First-principles data

| Crystal | System | Method | Remark | Result |
|---|---|---|---|---|
| elementary step CH2CNCH2* + * → CH2CN* + CH2* on Si-terminated NiSi2(111) | - | harmonic transition-state theory on optB88-vdW//rev-vdW-DF2 | the same calculation in rev-vdW-DF2 missed its lab check on barriers | log10(k1/s⁻¹), forward step, T = 200 °C 5.4; log10(k1/s⁻¹), forward step, T = 300 °C 7.0; log10(k1/s⁻¹), forward step, T = 400 °C 8.1; log10 kb (s⁻¹ per site, unit coverages) at 300 °C 5.3 |
| bare (0001) face of ruthenium | reaction Hf(MeCp)2Me(OMe) → Hf(MeCp)2(OMe)* + Me* (Hf(MeCp)2Me(OMe) = methoxo(methyl)bis(methylcyclopentadienyl)hafnium) at a full inhibitor layer of butylphosphonic acid (bound by BuPO3H2 → PC4H10O3* + ½ H2; 5.7 per nm²), less one molecule per cell,, 1.57 nm² slab cell, gas phase at 10 Pa | transition-state theory on optB88-vdW//r2SCAN+rVV10 | not checked against measurements; a surface atom is drawn up, over an unknown barrier; from a constrained structure, not a true saddle; its electronic state is in doubt; the final products' energy is unknown; the reference layer relaxed to a lower form; with estimated vibrations | log10 of the net turnover frequency in s⁻¹ at 150 °C, neglecting competing reactions -81.3; log10 of the net turnover frequency in s⁻¹ at 250 °C, neglecting competing reactions -66.7; log10 of the net turnover frequency in s⁻¹ at 350 °C, neglecting competing reactions -56.7 |